Calculated properties

p(2×1)-O/Mo(110) (0.5 ML, threefold hollow), surface Mo atom (bonded to H, 2 O and 10 Mo; 1.1 Å below the adsorbate-free surface's top heavy atom) beside reacted SiH3(NMe2) (split into C2H8NSi (on Mo and O) and H (on Mo)), θ = 0.89 nm⁻² / r2SCAN+rVV10 (remark: other products may be lower) / length of the Mo–H bond: 2.07 angstrom / smallest bond length d(Mo–O): 2.07 angstrom / longest Mo-O bond distance: 2.10 angstrom / length of the shortest molybdenum–molybdenum bond: 2.60 angstrom / longest Mo–Mo bond: 3.21 angstrom